Computed values

DFT (r2SCAN) predicts that Co2TaAl in P4/mmm, no. 123 (at the lattice parameters of Ti2TaAl) has a polycrystalline P-wave velocity of 3.625 km s⁻¹, a transverse elastic wave velocity in the polycrystal of 2.434 km s⁻¹ and a θ_D^el of 308.3 K.
DFT (r2SCAN) gives TiSiO4 in I41/a (+1.5% uniaxial strain along [110]) (remark: doubtful) a hole conductivity effective mass (directional harmonic mean) of 1.505 m_e.
SevenNet-l3i5 (machine-learned potential) predicts that AgInTe2 in Amm2, no. 38 has a formation energy from the elements of -0.25 eV per atom. When AgInTe2 (I-42d) is measured, the formation enthalpy is -123 kJ/mol.
DFT (PBEsol) predicts that TiRhCoCd in F-43m, no. 216 has a stiffness matrix element C44 of 75.93 GPa, a Poisson's ratio from the Hill-averaged bulk and shear moduli of 0.354, a polycrystalline P-wave velocity of 5.357 km s⁻¹, a transverse elastic wave velocity in the polycrystal of 2.547 km s⁻¹ and a θ_D^el of 352.7 K.
DFT (r2SCAN) predicts that YFe2GeP in I4mm (-1.2% uniaxial strain along [110]) has a lattice constant a of 3.881 Å, a c-axis length of 9.692 Å, a mass per unit volume of 6.921 g/cm3, a nearest-neighbor distance averaged over all atoms of 2.370 Å, a d_min(Y–first shell) of 3.013 Å and a distance from Y to its farthest first-shell neighbor of 3.881 Å.
DFT (PBEsol) gives W6IrRh in Pm-3, no. 200 a Poisson's ratio from the Hill-averaged bulk and shear moduli of 0.319, a polycrystalline P-wave velocity of 5.165 km s⁻¹, a transverse elastic wave velocity in the polycrystal of 2.664 km s⁻¹ and a θ_D^el of 357.8 K.
DFT (PBEsol) gives CrPb4S2Te3 in I4mm a near-Fermi-level density of states (DOS, window half-width ≈ 0.2 eV) of 0.211 states/eV per atom, a spin polarization near E_F of 66.71 % and a max. atomic spin moment m_s of 3.633 μ_B.
DFT (PBEsol) predicts that HfZrSiSe6 in P3m1, no. 156 has a near-Fermi-level density of states (DOS, window half-width ≈ 0.2 eV) of 0.446 states/eV per atom.
BEEF-vdW predicts that CuPb5 in P4/mmm, no. 123 has a mean atomic volume of 29.6 A^3/atom.
DFT (PBEsol) gives MnFe2Ni8 in C2/m, no. 12 (ε_[100] = +3.6%, uniaxial) a distance from Fe to its farthest first-shell neighbor of 2.576 Å and a mean strain normal to the load axis of -1.106 %.
G0W0+BSE gives GaBr2 in C2/m (at 1.5 GPa) a reflectivity at 589 nm of 13.48 % and a real part of the complex refractive index at 589 nm of 2.160.
DFT (PBEsol) predicts that Ti5Ni2Si2Ge2 in P3m1, no. 156 has a near-Fermi-level density of states (DOS, window half-width ≈ 0.4 eV) of 0.971 states/eV per atom.
PET-OMat-S+D3(BJ) (machine-learned potential) predicts that InGaAl2P2SbAs in Cm (-2% biaxial strain in the (010) plane) has a mean atomic volume of 23.6 A^3/atom.
DFT (r2SCAN) predicts that Cd6S5Se in P31m has a hole conductivity effective mass (directional harmonic mean) of 0.392 m_e.
DFT (PBEsol) gives Y2ScGaN4 in C2/m, no. 12 (at the lattice parameters of Y2ScInN4) (remark: without LO-TO splitting) a highest optical phonon frequency at Γ of 555 cm-1.
DFT (PBEsol) predicts that K2Pd2CoS4 in Fmmm (no spin) has a mean atomic volume of 22.0 A^3/atom.
PBEsol+DMFT gives CoTl2 in Fddd a long-time d-shell moment in the paramagnet (maximum over sites) of 0.896 μ_B, a maximum equal-time d-shell moment of 1.612 μ_B and a quasiparticle mass enhancement factor m*/m_b of 2.558.
PBEsol+DMFT predicts that Hf6CrSn2 in P-62m, no. 189 has a long-time d-shell moment in the paramagnet (maximum over sites) of 0.267 μ_B, a maximum equal-time d-shell moment of 1.992 μ_B and a quasiparticle mass enhancement factor m*/m_b of 1.049.
DFT (r2SCAN) predicts that RaAg2SiS4 in I222 (on the lattice of RaAg2SiSe4) has a nearest-neighbor distance averaged over all atoms of 2.415 Å and an average distance from the S site to its 2 nearest neighbors of 2.338 Å.
DFT (r2SCAN) predicts that NbMoCu3Al3 in Pmm2, no. 25 (ε_[001] = -2.4%, uniaxial) has a near-Fermi-level density of states (DOS, window half-width ≈ 0.2 eV) of 0.550 states/eV per atom, an E_strain of 2.805 meV atom⁻¹ and an axial stress under uniaxial loading (tensile positive) of -2.333 GPa.
SevenNet-0 (machine-learned potential) gives Sc4MgZnGa2 in P4/mmm (remark: without LO-TO splitting) a highest optical phonon frequency at Γ of 208 cm-1.
PET-MAD-S 1.6 (machine-learned potential) predicts that BaLiSeF in P4/nmm, no. 129 has a lowest q = 0 optical phonon frequency ν_opt (minus sign if imaginary) of 75.95 cm-1.
AM05 predicts that MgMnSe2 in P-4m2, no. 115 has an average electron effective mass of 1.78 m_e.
WC gives SiC2N4 in Pn-3m, no. 224 (under biaxial strain of +3% in the (001) plane, other dimensions fixed) (remark: doubtful) a hole conductivity effective mass (directional harmonic mean) of 0.886 m_e.